{"formula": "Ba₄Fe₂In₂O₉", "sg": "#69", "xc": "PBE+U", "largest spin moment on one atom [μB]": 3.640}
{"formula": "MnRhLi2", "sg": "Fm-3m", "case": "at 3 GPa", "xc": "DFT (LDA)", "density of states within about 0.2 eV of the Fermi level [states/eV per atom]": 0.380, "mean Fermi velocity [10⁵ m/s]": 4.797, "spin polarisation near the Fermi level [%]": -16.12, "largest spin moment on one atom [μB]": 3.727}
{"formula": "As₂Te₃", "case": "two-dimensional crystal, uniaxial Δa/a0 = +1.5% at fixed transverse dimensions, with a the shortest lattice vector", "xc": "DFT-PBEsol", "mean distance to the nearest neighbour [Å]": 2.715, "height between the outermost atoms [Å]": 5.949, "shortest distance from As to its first shell of neighbours [Å]": 2.634, "longest distance from As to its first shell of neighbours [Å]": 2.934}
{"formula": "RbY₂CuS₄", "sg": "#63", "xc": "PET-MAD-S 1.6 (machine-learned potential)", "shear modulus (Hill average) [GPa]": 35.63, "Young's modulus (Hill average) [GPa]": 88.40}